{"formula": "CH3C(CH2)NH2 on Si-terminated NiSi2(111)", "xc": "rev-vdW-DF2", "shortest bond from adsorbate C to surface Si [Å]": 2.06, "longest C-C bond length within the adsorbate [Å]": 1.48, "C-N bond length within the adsorbate [Å]": 1.33}
{"formula": "chd adsorbed on Si-terminated C54-TiSi2(111)", "case": "chd: 1,3-cyclohexadiene", "xc": "rev-vdW-DF2", "shortest bond from adsorbate C to surface Si [Å]": 1.93, "longest C-C bond length within the adsorbate [Å]": 1.55}
{"formula": "surface ring cyclo[C(CH3)(SiH3)CHCHCHCH] on Si-terminated PtSi(011) (in the setting with b < a < c)", "xc": "rev-vdW-DF2", "shortest bond from adsorbate C to surface Si [Å]": 1.94, "longest C-C bond length within the adsorbate [Å]": 1.57, "C-Si bond length within the adsorbate [Å]": 1.92, "Si-H bond length within the adsorbate [Å]": 1.49}
{"formula": "CoCp2 adsorbed on bare NiSi(010), in the setting Pnma, whose b is the shortest axis", "case": "coverage 0.89 × 10¹⁴ cm⁻², molecular state", "xc": "rev-vdW-DF2", "remark": "partly dissociated, with a bond stretched by over 18%; the thin slab distorts; the surface is metastable, as it has a lower form", "shortest bond from adsorbate C to surface Si [Å]": 1.96}